Calculations on tetragonal IrCs₂FCl₅ in I4mm with hybrid DFT (HSE06) yield a net spin moment of 0.11 μ_B/atom.

With DFT-LDA, we obtain for a (110) film of WIr (about 8 Å thick ({100} on the underlying cubic axes), with Co for the outermost Ir) a net spin moment of 0.00 μ_B/atom.

Calculations on orthorhombic Co₅IrSc₆(010) in Cmmm (6.6 Å thick film) with BEEF-vdW (remark: doubtful) yield a net spin moment of 0.14 μ_B/atom.

With PBEsol+SOC, we obtain for Co3Pd in P63/mmc a net spin moment of 1.40 μ_B/atom.

With hybrid DFT (HSE06), we obtain for monoclinic NbNiO₄(100) in C2/m (11.4 Å thick film) a net spin moment of 0.17 μ_B/atom.

Calculations on orthorhombic Al₃Ni₄Fe in Cmmm with DFT (r2SCAN) (remark: not the ground state) yield a net spin moment of 0.49 μ_B/atom.

Calculations on cubic IrRuMnNb(110) in F4̄3m (6.5 Å thick film) with TM yield a net spin moment of 0.97 μ_B/atom.

Calculations on tetragonal InNi₂Np₂(100) in P4/mbm (3.5 Å thick film) with DFT (r2SCAN) (remark: not the ground state) yield a net spin moment of 1.72 μ_B/atom.